According to MACE-MPA-0 (machine-learned potential), RbKPb2Sb2 in P4mm has a volume per atom of 41 A^3/atom.
At the revTPSS level, GeSi7 in I-42m (+2% biaxial strain in the (001) plane) shows a calculated band-gap energy of 0.2 eV.
At the PBEsol level, KYRuH₆ in F4̄3m shows a lowest zone-center optical phonon frequency (negative if imaginary) of 124.4 cm-1, an average high-frequency dielectric constant of 5.405, a polarization-averaged long-wavelength refractive index of 2.325 and a birefringence (ne − no) of 0.000.
At the PBEsol level, MgPt6Pd in Fm-3m shows an intrinsic resistivity at 300 K of 9 μΩ-cm.